Task: estimate the revPBE+D3(BJ) result for a Ga dopant on an Au site (Ga_Au) (site 1 of 3) in Au2CuSn3 [#162] (Ga doping level: 25%).
Answer: density of states within about 0.4 eV of the Fermi energy 0.387 states/eV per atom

Q: What does GGA-PBEsol give for Zr substituting for Ti in TiNbCN [R3m] (1 in 7)?
A: The density of states within about 0.4 eV of the Fermi energy is 0.334 states/eV per atom.

Task: estimate the GGA-PBE result for a neutral Ti vacancy (V_Ti) in TiGeSi [#15] (periodic cell with 36 atoms).
Answer: density of states within about 0.4 eV of the Fermi energy 0.437 states/eV per atom

Task: estimate the DFT-LDA result for neutral Ga on the As site (Ga_As) (next to 3 Ga and 1 In) in InGa2SbAs2 [#156] (periodic cell with 24 atoms).
Answer: density of states within about 0.4 eV of the Fermi energy 0.224 states/eV per atom